{"formula": "planar-constrained hexagonal h-Al0.75Sc0.25N doped with Si on 18.8% of cation sites and charge-balanced by 6.25% cation vacancies", "case": "no applied stress, one SQS realization with cell contents Al24Sc12Si9N48", "xc": "DFT (r2SCAN)", "remark": "not checked against measurements", "cell parameter a [Å]": 3.360, "cell length c [Å]": 4.262}
{"formula": "wurtzite Ga0.75Sc0.25N with B on 4.17% of the cation sites", "case": "stress-free, one quasi-random Ga34Sc12B2N48 cell", "xc": "DFT (r2SCAN)", "remark": "not checked against measurements", "cell parameter a [Å]": 3.249, "cell length c [Å]": 5.159}
{"formula": "Te-alloyed polar Pca2₁ Hf0.5Zr0.5O2 with Te on 3.12% of cation sites", "case": "no applied stress, one SQS realization with cell contents Zr16Hf15TeO64", "xc": "hybrid DFT (HSE06)", "remark": "not checked against measurements", "cell parameter a [Å]": 5.268, "unit-cell parameter b [Å]": 5.054, "cell length c [Å]": 5.079}
{"formula": "vacancy-compensated Sb-doped Pca2₁ Hf0.5Zr0.5O2, Sb on 12.5% of cation sites and vacancies on 3.12% of O sites", "case": "no applied stress, one SQS realization with cell contents Hf14Zr14Sb4O62", "xc": "r2SCAN+rVV10", "remark": "not checked against measurements", "cell parameter a [Å]": 5.321, "unit-cell parameter b [Å]": 5.071, "cell length c [Å]": 5.094}
{"formula": "w-GaN:B with B at 12.5% of cation sites", "case": "no applied stress, one SQS realization with cell contents Ga42B6N48", "xc": "hybrid DFT (HSE06)", "remark": "not checked against measurements", "cell parameter a [Å]": 3.105, "cell length c [Å]": 5.057}
{"formula": "wurtzite ZnO with Mg on 8.33% of the cation sites", "case": "stress-free, one quasi-random Zn44Mg4O48 cell", "xc": "DFT (PBEsol)", "remark": "not checked against measurements", "cell parameter a [Å]": 3.232, "cell length c [Å]": 5.207}
{"formula": "(Mg, Si)-codoped w-AlN with Mg on 16.7% and Si on 16.7% of cation sites", "case": "(0001) thin film under +1% biaxial strain, one quasirandom Al32Mg8Si8N48 supercell", "xc": "DFT (r2SCAN)", "remark": "not checked against measurements", "cell parameter a [Å]": 3.151, "cell length c [Å]": 4.960}
{"formula": "w-AlN:Y with Y at 33.3% of cation sites", "case": "(0001) thin film under +1% biaxial strain, one quasirandom Al32Y16N48 supercell", "xc": "DFT (r2SCAN)", "remark": "not checked against measurements", "cell parameter a [Å]": 3.384, "cell length c [Å]": 5.127}
{"formula": "rhombohedral Ba2N", "sg": "R-3m", "xc": "DFT (r2SCAN)", "remark": "without dispersion, so weakly bound layers or chains may lie too far apart", "unit-cell parameter a referred to hexagonal axes [Å]": 4.010, "lattice parameter c (hexagonal setting) [Å]": 22.970}
{"formula": "polar orthorhombic (Pca21) ZrO2 with Y on 6.25% of the cation sites and Ta on 6.25% of the cation sites", "case": "(001) film at -2% biaxial strain, one quasi-random Zr28Y2Ta2O64 cell", "xc": "DFT (PBEsol)", "remark": "not checked against measurements", "cell parameter a [Å]": 5.155, "unit-cell parameter b [Å]": 4.957, "cell length c [Å]": 5.151}
{"formula": "AlN in the flat-layer P6_3/mmc-type hexagonal structure (planarity imposed), 8.33% of cation sites occupied by Nd", "case": "no applied stress, one SQS realization with cell contents Al44Nd4N48", "xc": "r2SCAN+rVV10", "remark": "not checked against measurements", "cell parameter a [Å]": 3.359, "cell length c [Å]": 4.307}
{"formula": "vacancy-compensated Nd-doped Pca2₁ HfO2, Nd on 6.25% of cation sites and vacancies on 1.56% of O sites", "case": "(001) thin film under +2% biaxial strain, one quasirandom Hf30Nd2O63 supercell", "xc": "DFT (LDA)", "remark": "not checked against measurements", "cell parameter a [Å]": 5.310, "unit-cell parameter b [Å]": 5.100, "cell length c [Å]": 4.970}